With DFT (r2SCAN), we obtain for Cu2Co2PtNi intermetallic in P4/mmm a total magnetic moment per atom of 0.75 μB per atom. Calculations on zirconium vanadium tungsten nitride (Zr4VWN6) in C2/m with DFT (LDA) (remark: not the ground state) yield a total magnetic moment per atom of 0.13 μB per atom. With hybrid DFT (HSE06), we obtain for Mg2EuAs2 in P-3m1 a total magnetic moment per atom of 1.40 μB per atom. Calculations on Y2Mn2FeCoGe4 in C222 with DFT (r2SCAN) yield a total magnetic moment per atom of 1.10 μB per atom. With OFR2, we obtain for corundum-type V2O3 in R-3c (-2.4% biaxial strain in the (10-10) plane) a total magnetic moment per atom of 0.80 μB per atom. Calculations on manganese yttrium bismuth oxide (Mn2YBiO6) in R3 (keeping the Mg2YBiO6 lattice) with DFT (LDA) yield a total magnetic moment per atom of 0.80 μB per atom. With PBEsol+SOC, we obtain for CrNi2 intermetallic in P63/mmc (remark: doubtful) a total magnetic moment per atom of 0.05 μB per atom. Calculations on iron nickel silicide (FeNiSi2) in P4/mmm with mBEEF yield a total magnetic moment per atom of 0.36 μB per atom. Calculations on cesium nickel oxide (Cs2NiO2) in I4/mmm with PBEsol+U yield a total magnetic moment per atom of 0.40 μB per atom. Calculations on manganese hafnium bromide (MnHfBr6) in R-3 with r2SCAN+rVV10 yield a total magnetic moment per atom of 0.62 μB per atom. Calculations on CrMoAu10 intermetallic in C2/m with DFT (r2SCAN) yield a total magnetic moment per atom of 0.55 μB per atom. With revTPSS, we obtain for cobalt silicide (Co2Si) in P-62m a total magnetic moment per atom of 0.62 μB per atom. Calculations on D019 Fe3Ga in P63/mmc (+1.6% uniaxial strain along [0001]) with r2SCAN+SOC yield a total magnetic moment per atom of 1.81 μB per atom. Calculations on CoPt2Ni intermetallic in P4/mmm with HISS yield a total magnetic moment per atom of 1.10 μB per atom. With PBEsol+SOC, we obtain for CoAlRuCu intermetallic in I4/mmm a total magnetic moment per atom of 0.43 μB per atom. Calculations on NiPt5Fe2 in I4/mmm with BLYP yield a total magnetic moment per atom of 1.09 μB per atom. With DFT (LDA), we obtain for RbNiSbF6 in P3 a total magnetic moment per atom of 0.22 μB per atom. Calculations on CrIr3 intermetallic in P2/m with r2SCAN+rVV10 (remark: not the ground state) yield a total magnetic moment per atom of 0.00 μB per atom. With DFT (LDA), we obtain for MnAsS4 in C2/m a total magnetic moment per atom of 0.34 μB per atom. Calculations on titanium manganese tin oxide (TiMnSn2O8) in Immm with MS-B86bl yield a total magnetic moment per atom of 0.25 μB per atom. With HISS, we obtain for Ca2Co3Au intermetallic in R-3m (ε_biax = -2% in the (10-10) plane) (remark: doubtful: this method may have relaxed the cell to another structure than the given one) a total magnetic moment per atom of 0.84 μB per atom. With PBEsol+SOC, we obtain for Sc2MnOs2Sn intermetallic in P-3m1 a total magnetic moment per atom of 0.49 μB per atom. With HSE06+SOC, we obtain for Cs2PuBr3Cl3 in P1 a total magnetic moment per atom of 0.40 μB per atom. Calculations on ZrMn2Co2Cu intermetallic in Imm2 with AM05 (remark: not the ground state) yield a total magnetic moment per atom of 0.56 μB per atom.